Simulation summary

- gas-phase dissociative electron attachment e⁻ + Zn(allyl)Cl → ZnCl + allyl⁻: CCSD(T)//ωB97X-D3(BJ) (remark: not checked against measurements) thermodynamic threshold (T = 0 K) 2.18 eV
- gas-phase ion-pair formation e⁻ + Si(iPr)Cl2 → SiCl2⁻ + iPr⁺ + e⁻: CCSD(T)//ωB97X-D3(BJ) (remark: not checked against measurements) thermodynamic threshold (T = 0 K) 8.02 eV
- gas-phase dissociative ionization e⁻ + W(NtBu)(NMe2)2 → W(NtBu)(NMe2)⁺ + NMe2 + 2 e⁻: B2GP-PLYP-D3(BJ)//ωB97X-D3(BJ) (remark: not checked against measurements; a ground state's spin is unsure) thermodynamic threshold (T = 0 K) 10.23 eV
- gas-phase negative ion formation via e⁻ + PH₂ → PH + H⁻: PBE0-D3(BJ)//ωB97X-D3(BJ) (remark: not checked against measurements) thermodynamic threshold (T = 0 K) 2.61 eV
- gas-phase dissociative electron attachment e⁻ + Co(allyl)(CO)2 → Co(allyl)(CO)⁻ + CO: ωB97M-V//ωB97X-D3(BJ) (remark: not checked against measurements; the double hybrid and the other functionals disagree) thermodynamic threshold (T = 0 K) 0.35 eV
- the gas-phase dissociative ionization e⁻ + Ga(O)H → GaH + O⁺ + 2 e⁻: PBE0-D3(BJ)//ωB97X-D3(BJ) (remark: not checked against measurements) thermodynamic threshold (T = 0 K) 18.03 eV
- neutral loss of C₂H₄ on electron ionization of gaseous GaF₃(C₂H₄) (products: GaF₃⁺ + C₂H₄ + 2 e⁻): ωB97M-V//ωB97X-D3(BJ) (remark: not checked against measurements) thermodynamic threshold (T = 0 K) 14.54 eV
- gas-phase dissociative ionization e⁻ + TiCl2(NMe2)2 → TiCl(NMe2)2 + Cl⁺ + 2 e⁻: B2GP-PLYP-D3(BJ)//ωB97X-D3(BJ) (remark: not checked against measurements) thermodynamic threshold (T = 0 K) 17.65 eV
- the gas-phase dissociative ionization e⁻ + Zr(NH2)2 → Zr(NH2)⁺ + NH2 + 2 e⁻: r2SCAN-D4//ωB97X-D3(BJ) (remark: not checked against measurements; a ground state's spin is unsure) thermodynamic threshold (T = 0 K) 10.15 eV
- gas-phase dissociative ionization e⁻ + ZnMe(NSi2H6) → Zn(NSi2H6) + CH3⁺ + 2 e⁻: B2GP-PLYP-D3(BJ)//ωB97X-D3(BJ) (remark: not checked against measurements) thermodynamic threshold (T = 0 K) 12.95 eV
- gas-phase dissociative electron attachment e⁻ + PhPO3H2 → Ph⁻ + PO(OH)2, parent molecule: phenylphosphonic acid: r2SCAN-D4//ωB97X-D3(BJ) (remark: not checked against measurements) thermodynamic threshold (T = 0 K) 3.12 eV
- gas-phase dissociative ionization e⁻ + MoCp2Me2 → MoCp2Me⁺ + CH3 + 2 e⁻: ωB97M-V//ωB97X-D3(BJ) (remark: not checked against measurements; a ground state's spin is unsure) thermodynamic threshold (T = 0 K) 7.67 eV
- electron-attachment-induced H₂O loss from gas-phase SiH₂(OH₂) giving SiH₂⁻: CCSD(T)//ωB97X-D3(BJ) (remark: not checked against measurements) thermodynamic threshold (T = 0 K) -0.54 eV
- gas-phase dissociative electron attachment e⁻ + 1-C4H8 → CH2CHCH2CH2⁻ + H, parent molecule: 1-butene: PBE0-D3(BJ)//ωB97X-D3(BJ) (remark: not checked against measurements) thermodynamic threshold (T = 0 K) 4.15 eV
- the gas-phase dissociative ionization e⁻ + MgCpH → MgH + Cp⁺ + 2 e⁻: CCSD(T)//ωB97X-D3(BJ) (remark: not checked against measurements) thermodynamic threshold (T = 0 K) 12.14 eV
- breakup of a free Ca(OH) molecule into atomic calcium and OH⁻ on electron capture: r2SCAN-D4//ωB97X-D3(BJ) (remark: not checked against measurements) thermodynamic threshold (T = 0 K) 2.77 eV
- gas-phase dissociative ionization e⁻ + SnCl3(NEtMe) → SnCl3 + NEtMe⁺ (rearranged) + 2 e⁻: ωB97M-V//ωB97X-D3(BJ) (remark: not checked against measurements) thermodynamic threshold (T = 0 K) 7.68 eV
- gas-phase dissociative electron attachment e⁻ + SiF2(NEtMe) → SiF2 + NEtMe⁻: ωB97M-V//ωB97X-D3(BJ) (remark: not checked against measurements) thermodynamic threshold (T = 0 K) 1.26 eV
- gas-phase dissociative ionization e⁻ + SiCl(NMe2)3 → SiCl(NMe2)2⁺ + NMe2 + 2 e⁻: B2GP-PLYP-D3(BJ)//ωB97X-D3(BJ) (remark: not checked against measurements) thermodynamic threshold (T = 0 K) 9.90 eV
- gas-phase ion-pair formation e⁻ + Ru(chd) → Ru⁻ + chd⁺ + e⁻, chd: 1,3-cyclohexadiene: r2SCAN-D4//ωB97X-D3(BJ) (remark: not checked against measurements; an atom's spin-orbit lowering may be too small) thermodynamic threshold (T = 0 K) 9.33 eV
- gas-phase dissociative electron attachment e⁻ + SiF(OEt) → SiF + OEt⁻: CCSD(T)//ωB97X-D3(BJ) (remark: not checked against measurements) thermodynamic threshold (T = 0 K) 3.36 eV
- H⁻ + SiO(OH)⁺ ion-pair channel of gas-phase Si(O)H(OH) under electron impact: r2SCAN-D4//ωB97X-D3(BJ) (remark: not checked against measurements) thermodynamic threshold (T = 0 K) 12.15 eV
- gas-phase dissociative ionization e⁻ + Ti(OMe)2 → Ti(OMe)⁺ + OCH3 + 2 e⁻: r2SCAN-D4//ωB97X-D3(BJ) (remark: not checked against measurements) thermodynamic threshold (T = 0 K) 10.87 eV
- gas-phase ion-pair formation e⁻ + TaCl2(OEt) → TaCl(OEt)⁺ + Cl⁻ + e⁻: ωB97M-V//ωB97X-D3(BJ) (remark: not checked against measurements; spin-contaminated; a ground state's spin is unsure) thermodynamic threshold (T = 0 K) 8.33 eV